| compound | symmetry | case | theory | length of the most stretched Mo–Mo bond at 0% tensile strain [Å] | length of the most stretched Mo–Mo bond at 1% tensile strain [Å] | length of the most stretched Mo–Mo bond at 2.5% tensile strain [Å] | length of the most stretched Mo–Mo bond at 5% tensile strain [Å] | length of the most stretched Mo–Mo bond at 7.5% tensile strain [Å] | length of the most stretched Mo–Mo bond at 10% tensile strain [Å] |
|---|---|---|---|---|---|---|---|---|---|
| Mo | Im-3m | ordered substitutional alloy with Pt occupying 1/16 of the Mo sites, charge-neutral Mo15Pt cell with Pm-3m symmetry, uniaxial tensile loading along [100], all other stress components relaxed to zero | r²SCAN | 3.204 | 3.239 | 3.293 | 3.384 | 3.479 | 3.575 |